formula, symmetry, system, theory, remark, result
reaction Rh(MeCp)(chd)* → Rh(cyclo[CH2CHCHCHCHCH])(MeCp)* + H* on Rh(100), -, "chd: 1,3-cyclohexadiene", optB88-vdW//rev-vdW-DF2, "the same calculation in rev-vdW-DF2 missed its lab check; an adsorbed state has a lower form, perhaps behind a barrier; a lower path, on which other bonds change too, may exist", activation barrier from the adsorbed reactant 0.91 eV
β-Si3N4(0001) with 6.0 NH2/nm² and 6.0 NH/nm², -, "band of the scissor of NH2 bonded to Hf and Si (3 modes per cell) at the reacting site after the step N-HfCl3* + N2H4 → N-HfCl2(NHNH2)* + HCl (earlier: HfCl4 binds at N-H and loses Cl as HCl), 1.5 nm² cell", DFT (PBEsol), "not checked against measurements; the product may have lower forms; rough, from few k-points", "infrared intensity (per cell, summed over both in-plane directions) 4.6 km/mol"
the reaction Al(N(CH3)2)(CH3O)* → Al(N(CH3)2)* + CH3O* on Al-terminated D023-ZrAl3(110), -, -, optB88-vdW//rev-vdW-DF2, the same calculation in rev-vdW-DF2 missed its lab check, activation barrier from the adsorbed reactant 0.79 eV
the reaction HCl* → Cl* + H* on Si-terminated PtSi(011) (axes b < a < c) precovered with 6.3 Cl per nm², -, 1.58 nm² cell, RPBE//rev-vdW-DF2, "the layer rearranges into a higher form than its reference, and a lower one may exist; the surface itself rearranges", reverse activation barrier from the separately adsorbed products 0.80 eV
gas-phase protolysis Ru(Me-amd)2(CO)2 + (CH3)2NNH2 → Ru(CH3N(CH3)NH)(Me-amd)(CO)2 + HMe-amd, -, "HMe-amd: N,N'-dimethylacetamidine, Me-amd: N,N'-dimethylacetamidinate", transition-state theory with Eckart tunneling on PW6B95-D3(BJ)//ωB97X-D3(BJ), "the same calculation in ωB97M-V missed its lab check on rates; overstated, as the saddle lies below the reactants", "log10 of the rate constant in cm³ molecule⁻¹ s⁻¹ (100 °C, high-pressure limit) -16.4; log10 of the rate constant in cm³ molecule⁻¹ s⁻¹ (200 °C, high-pressure limit) -15.4; log10 of the rate constant in cm³ molecule⁻¹ s⁻¹ (300 °C, high-pressure limit) -15.5; log10 of the rate constant in cm³ molecule⁻¹ s⁻¹ (400 °C, high-pressure limit) -15.6"
CuAu-I ordered InGaAs2, No. 115, "substitutional Si on the In site, In and Ga in alternate (001) planes (the real alloy is mostly random), charge +1, D2d symmetry, local vibrational mode: the highest of 2", DFT (r2SCAN), -, isotope shift of the harmonic wavenumber (³⁰Si in place of ²⁸Si at the defect's Si) -10.0 cm-1
elementary step cyclo[CH(CH2CH3)CH2CH2CH2CH2]* → cyclo[C(CH2CH3)CH2CH2CH2CH2]* + H* on the Al/Ru-terminated RuAl(110) surface, -, -, harmonic transition-state theory on r²SCAN+rVV10//rev-vdW-DF2, the same calculation in rev-vdW-DF2 missed its lab check on barriers; the slab's lower magnetic state isn't used, "log10 of the forward rate constant in s⁻¹ (200 °C) 3.6; log10 of the forward rate constant in s⁻¹ (300 °C) 5.2; log10 of the forward rate constant in s⁻¹ (400 °C) 6.3; log10 of the backward rate constant in s⁻¹ (300 °C, per site at unit coverages) 5.1; log10 of the reaction probability per collision from the gas (300 °C) -2.2"
wurtzite AlN, No. 186, "Y–Hf complex (Y_{Al}–Hf_{Al}), charge 0, spin 1/2, about C1 symmetry, nucleus: N with 2 Al at 1.82 to 1.84 Å, 1 Hf at 2.02 Å and 1 Y at 2.19 Å, 2.02 Å from the atom with the most spin", hybrid DFT (HSE06), -, principal ¹⁴N hyperfine value (smallest in size) -0.44 MHz; principal ¹⁴N hyperfine value (middle in size) -0.59 MHz; principal ¹⁴N hyperfine value (largest in size) 5.15 MHz; core-polarization part of the isotropic ¹⁴N hyperfine coupling -1.00 MHz
hydroxylated wurtzite ZnO(0001) surface with 5.6 OH per nm² in bridge sites, -, "surface Zn atom (bonded to 4 O; 1.3 Å below the adsorbate-free surface's top heavy atom) beside the adsorbed product of the step O-H* + Sn(OMe)4 → O-Sn(OMe)3* + MeOH, coverage 0.92 per nm²", PBEsol ΔSCF on r²SCAN+rVV10 geometries, "its lab check passed, but had no case like this; the slab has an unscreened polarization field; the slab's own field lowers the top's lines by roughly 0.2 eV against the substrate's; its calibration, in a metal, may not carry over; the product may have lower forms", "core-level Zn 2p3/2 binding energy (from the vacuum level of the adsorbate-free surface, calibrated to one measured line) 1024.66 eV"
rutile SnO2, -, "N–N complex (N_{O}–N_{O}), charge +2, spin 1, about C1 symmetry, nucleus: O with 3 Sn at 2.06 Å, 3.61 Å from the atom with the most spin", r²SCAN on HSE06 geometries, -, quadrupole coupling eQVzz/h of ¹⁷O 6.30 MHz; net spin on the atom (in its Voronoi cell) 0.035 electrons
clean Ir(111), -, "N atom (in C4H12N2Ti; bonded to 2 C and Ti, and to Ir of the surface) of the adsorbed product of the step Ti(NMe2)3* → Ti(NMe2)2* + NMe2* (earlier: Ti(NMe2)4 dissociates at its bond to NMe2), coverage 0.98 per nm²", PBEsol ΔSCF on r²SCAN+rVV10 geometries, not checked against measurements; the product may have lower forms, "core-level N 1s binding-energy shift (relative to N bonded to 2 C and Ti in gaseous Ti(NMe2)4, after adding the adsorbate-free surface's work function) 1.33 eV"
amorphous-phase In2O3, -, "In atom (bonded to 5 O; 3.84 Å from the defect) at interstitial H (charge -1; as H on metal; nearest metals In at 1.7 Å, In at 2.2 Å, In at 2.6 Å, In at 2.8 Å and In at 2.9 Å)", DFT (r2SCAN), "not checked against measurements; a learned potential made the glass; usually not the lowest form at this charge; without the cell's charged background, about 0.2 eV higher per unit of positive charge; with the core hole its sign may differ", initial-state In 1s binding-energy shift (relative to its element's mean in the defect-free film) -0.07 eV; initial-state In 1s binding-energy shift (relative to the same atom without the defect) -0.31 eV
theta-Al2O3, -, "vacancy–Hf complex (V_{Al}–Hf_{Al}), charge +1, spin 3/2, on the Al site with 4 O at a mean 1.77 Å and the Al site with 4 O at a mean 1.77 Å, about Cs symmetry, nucleus: O with 1 Al at 1.81 Å and 1 Hf at 1.98 Å, 2.92 Å from the atom with the most spin", PBEsol on HSE06 geometries, the ground state is unsure, isotropic ¹⁷O hyperfine coupling a -13.9 MHz; axial ¹⁷O hyperfine coupling b (A∥ = a + 2b) -28.4 MHz; quadrupole coupling eQVzz/h of ¹⁷O -9.89 MHz; net spin on the atom (in its Voronoi cell) 0.575 electrons
Cu(dmap)2 adsorbed on Al/Cu-terminated η2-CuAl(001) (axes b < c < a), -, dmap: 1-dimethylamino-2-propoxide, rev-vdW-DF2, -, zero-point energy change on adsorption 0.05 eV; net Bader charge on the adsorbate -1.62 e; work function change on adsorption (one adsorbate per 1.48 nm²) -1.39 eV; highest harmonic wavenumber of the adsorbate 3056 cm-1
rutile TiO2, No. 136, "substitutional Rh on the Ti site, charge +2, spin 3/2, about C2 symmetry, nucleus: O with 3 Ti at 1.94 to 1.99 Å, 3.44 Å from the atom with the most spin, mean of 2 alike", r²SCAN on HSE06 geometries, the ground state is unsure, net spin on the atom (in its Voronoi cell) 0.042 electrons
ferroelectric orthorhombic Hf0.5Zr0.5O2 (space group Pca21) with 1.56% of the anion sites occupied by Se, -, "stress-free, one quasi-random Hf16Zr16O63Se cell, uniform polarization reversal with oxygen crossing the cation planes, through Pbcm", DFT (r2SCAN), not checked against measurements, "switching barrier 139.3 meV per formula unit; energy of the reversed state relative to the start, with the dopants left in place 1.6 meV per formula unit; spontaneous polarization (half the charge switched along c) 67.0 μC/cm²"
the reaction Ru(CH3C(CH2)CC(CH2)CH3)(dmpd)* → Ru(dmpd)* + CH3C(CH2)CC(CH2)CH3* on Ru(10-11), -, "dmpd: 2,4-dimethylpentadienyl", optB88-vdW//rev-vdW-DF2, "the same calculation in rev-vdW-DF2 missed its lab check; close to its periodic image, so may depend on the cell's size", activation barrier from the adsorbed reactant 0.56 eV
C diffusion along the coincidence interface of Ru(0001) with Ta-terminated WC-type TaN(0001), -, "matched at 16:13 surface cells, rotated by 13.9°, TaN strained by 2.2% and 2.2%", RPBE, the same calculation in r2SCAN missed its lab check; an idealized interface, energy of the interstitial C above the most stable state of C there 0.00 eV
GaMe3 adsorbed on bare Ag(111), -, "coverage 0.87 per nm², intact", r²SCAN+rVV10, -, deformation energy of the surface 0.01 eV; deformation energy of the adsorbate 0.30 eV; interaction energy of the deformed adsorbate and surface -1.13 eV; nonlocal dispersion term of the adsorption energy -0.48 eV
tetragonal W2N, No. 141, Mn_{i} diffusion, PBEsol on r²SCAN geometries, not checked against measurements; the host's order may not be its lowest, migration barrier (in all three dimensions) 0.93 eV; solution energy at the highest saddle (against bulk Mn) 5.59 eV
β-Ga2O3, -, "substitutional P on the O site, on the O site with 3 Ga neighbours at a mean 1.87 Å, net spin 1 μB at charge +2 and 0 μB at charge +1, in a metastable form at charge +2", DFT (r2SCAN), one charge is never the lowest (negative U), mass-weighted displacement ΔQ between the charge states (+2/+1) 2.27 amu^½ Å; largest displacement of an atom between the charge states (+2/+1) 0.15 Å
"ZrO2 (polar orthorhombic, No. 29) doped with Ba and Ta on 6.25% and 12.5% of the cation sites respectively", -, "stress-free, one quasi-random Zr26Ta4Ba2O64 cell", r²SCAN+rVV10, not checked against measurements, Hill bulk modulus 178 GPa; Hill shear modulus 94 GPa
monoclinic HfO2, P21/c, "Si on Hf's site next to W on Hf's site, net spin 2 μB at charge -2 and 1 μB at charge -3, in a metastable form at charge -2", hybrid DFT (HSE06), the pair isn't bound at some charges; the host also self-traps holes; such energies were too low in their lab check, vertical emission energy if radiative (hole capture at charge -3) 4.63 eV
bare NiAl(110) surface, -, "ordered monolayer of the thiol C12H10S (R-SH → RS* + ½ H2, R = biphenyl-4-yl), 3.46 molecules per nm², 2 per cell", rev-vdW-DF2, this kind of calculation missed its lab check, "monolayer thickness (from the uncoated surface's top atom to the molecules', not counting H) 8.1 Å"